When scheelite CeVO4 is calculated with HSE, the total magnetic moment per atom is 0.17 μB/atom.
We ran rev-vdW-DF2 on MoTlOCl4 (space group No. 5) and found that its total magnetic moment per atom is 0.14 μB/atom.